Computed values

| Formula | Symmetry | Theory | Magnetic moment per atom [μB per atom] |
|---|---|---|---|
| tetragonal Ti2Co | I4/mmm | PBEsol+SOC | 0.06 |